[transition-state theory on rev-vdW-DF2//r2SCAN+rVV10] amorphous SiO2 surface with an OH density of 4.1 nm⁻², reaction O-H* + MoO2Cl2 → O-MoO2Cl* + HCl at a full inhibitor layer of methanesulfonic acid (bound by MeSO3H + OH* → CH3SO3* + H2O; 3.4 per nm²), less one molecule per cell,, 1.45 nm² supercell, gas pressure 10 Pa (remark: not checked against measurements; one patch of a glass that a learned potential made; the slab has a lower form; with estimated vibrations): log10 of the site-normalised net rate (s⁻¹) at 250 °C, parallel reactions not considered = -5.6, log10 of the site-normalised net rate (s⁻¹) at 400 °C, parallel reactions not considered = -4.6, log10 of the site-normalised net rate (s⁻¹) at 550 °C, parallel reactions not considered = -3.9